| Crystal | Symmetry | System | Method | Work function [eV] |
|---|---|---|---|---|
| ordered Mg0.5Zn0.5Hf0.5Zr0.5 | P4mm | (110) slab, 8.7 Å film | r2SCAN+SOC | 3.74 |
| B2 YAl | - | (110) slab, 7.6 Å film | r2SCAN+rVV10 | 3.79 |